Formula & Space group & Case & Functional & Electron affinity χ [eV] \\
\hline
Sr$_2$GaNbO$_6$(100) surface & I4/m & 5.5 Å slab & HSE06 & 1.2 \\